Calculated properties

ordered Ge0.75Sn0.25O2 (Immm, orthorhombic) was studied in GLLB-SC, where its directionally averaged hole effective mass (harmonic mean) equals 1.686 m0. Within r2SCAN+D3(BJ), Nb2Mo2S5Se3 (P3m1) (+2.4% biaxial strain in the (0001) plane, other dimensions held) (remark: doubtful) is found to have a DOS near EF (about ±0.4 eV) of 0.373 states/eV per atom.